DFT results

1. polar Pca2₁ orthorhombic Hf0.25Zr0.75O2, zero stress, one Zr24Hf8O64 SQS supercell, coherent switching, oxygen moving across the cation planes, Pbcm pathway: DFT (PBEsol) (remark: not checked against measurements) switching barrier 143.6 meV per formula unit, spontaneous polarization (half the charge switched along c) 66.6 μC/cm²
2. Si(110) slab with H atoms on the remaining surface sites, band of the Si-C stretch of CH3 bonded to Si (mixed with the wag of SiH2 bonded to C and Si; one mode per cell) at the reacting site before the step SiH2CH3* → SiH* + CH4(g) (at two bonded surface atoms (Si-SiH2CH3 and Si-H)), 1.3 nm² per periodic cell: DFT (PBEsol) (remark: not checked against measurements; rough, from few k-points) infrared intensity (per cell, summed over both in-plane directions) 0.2 km/mol
3. AlN (wurtzite), Zr content 6.25% of cation sites, compensating cation vacancies 2.08% of cation sites, (0001) film, -1% biaxial strain, one Al44Zr3N48 SQS: r2SCAN+rVV10 (remark: this method missed its lab check) electromechanical coupling kt² 10.3 %
4. bare Mo(110), C atom (in C3H9Si; bonded to 3 H and Si, and to Mo of the surface; one of 2 alike) of the adsorbed product of the step SiMe3(NMe2) → SiMe3* + NMe2*, coverage 0.89 per nm²: r2SCAN+rVV10 (remark: the product may have lower forms) shortest bond length C-H 1.09 Å, longest bond length C-H 1.13 Å, bond length C-Si 1.92 Å, bond length C-Mo (to the surface) 2.64 Å, height above the adsorbate-free surface's top heavy atom 2.7 Å
5. α-Al2O3 in R-3c, C on Al's site next to interstitial O, charge +1, C1 symmetry, local vibrational mode: the 2nd highest of 4, shared by the defect's C and O: RPBE at r2SCAN's lattice (remark: its lab check passed, but had no case like this) harmonic wavenumber 1039 cm-1
6. decomposition of adsorbed Ti(CH3C(CH2)CH3)Cl3 to adsorbed TiCl3 and CH3C(CH2)CH3 on the aluminum-terminated (110) surface of γ-TiAl: harmonic transition-state theory on r2SCAN+rVV10//rev-vdW-DF2 (remark: the same calculation in rev-vdW-DF2 missed its lab check on barriers; the energy of spin polarization is rev-vdW-DF2's; the slab's lower magnetic state isn't used) log10 of the backward rate constant in s⁻¹ (300 °C, per site at unit coverages) 7.6
7. La/N co-doped CaTiO3 perovskite (1 La replacing Ca and 1 N replacing O per 8 f.u.), energetically preferred among sampled configurations, mechanically free, P1 structure: DD-PBE0 on r2SCAN+rVV10 geometries (remark: not checked against measurements) calculated band gap 3.1 eV
8. amorphous HfO2 surface bearing 6.7 OH groups per nm², reaction O-H* + GeH4 → O-GeH3* + H2, 1.19 nm² surface unit cell, gas-phase pressure of 10 Pa: transition-state theory on optB88-vdW//r2SCAN+rVV10 (remark: r2SCAN+rVV10 missed its lab check on sticking probabilities; one patch of a glass that a learned potential made) Arrhenius activation energy of the reaction from the adsorbed state (250 °C) 1.48 eV, log10 of the rate constant of the reaction from the adsorbed state in s⁻¹ (250 °C) -4.0, log10 of the reverse rate constant in s⁻¹ (250 °C) -2.4, log10 of the reaction probability per collision (250 °C) -14.8
9. isolated neutral P–Os atom pair, lowest-lying state found, classical elastic scattering, repulsive part of the interaction, vs. relative kinetic energy: scalar-relativistic ωB97M-V (remark: not checked against measurements) momentum-transfer cross section (at 100 eV) 3.92 Å², momentum-transfer cross section (at 300 eV) 2.48 Å², momentum-transfer cross section (at 1000 eV) 1.32 Å², momentum-transfer cross section (at 3000 eV) 0.674 Å²
10. β-Si3N4 (0001) with surface densities of 6.0 nm⁻² for NH2 and 6.0 nm⁻² for NH, Si atom (bonded to 4 Cl, and to N of the surface) of intact adsorbed SiCl4, adsorption density 0.67 nm⁻²: r2SCAN on r2SCAN+rVV10 geometries Bader charge of Si (ground state) 2.90 e, Bader charge of Si (with the core hole, counting its charge) 2.24 e, adsorbate's gain of Bader electrons with the core hole (which overstates the charge transfer) 0.35
11. short-circuited SrRuO3/BaTiO3/SrRuO3 (001) capacitor with a tetragonal P4mm film and SrO-terminated electrodes, 21 cation planes thick, ending in TiO2, cubic perovskite SrRuO3 strained to fit the film, abrupt single-domain model, planes counted from the interface that the polarization points away from: r2SCAN+rVV10 (remark: not checked against measurements) mean cation Bader charge in cation plane 13 2.30 e, mean cation Bader charge in cation plane 14 1.56 e, mean cation Bader charge in cation plane 15 2.30 e, mean cation Bader charge in cation plane 16 1.56 e, mean cation Bader charge in cation plane 17 2.30 e, mean cation Bader charge in cation plane 18 1.56 e
12. reaction Co(tmeda)* → Co(CH3N(CH2)CH2CH2N(CH3)CH3)* + H* on Al/Co-terminated CoAl(110), tmeda: tetramethylethylenediamine: harmonic transition-state theory on r2SCAN+rVV10//rev-vdW-DF2 (remark: the same calculation in rev-vdW-DF2 missed its lab check on barriers; the energy of spin polarization is rev-vdW-DF2's; the program warned about an electronic state; the slab's lower magnetic state isn't used) log10 of the forward rate constant in s⁻¹ (200 °C) 4.9, log10 of the forward rate constant in s⁻¹ (300 °C) 6.2, log10 of the forward rate constant in s⁻¹ (400 °C) 7.2, log10 of the backward rate constant in s⁻¹ (300 °C, per site at unit coverages) 3.2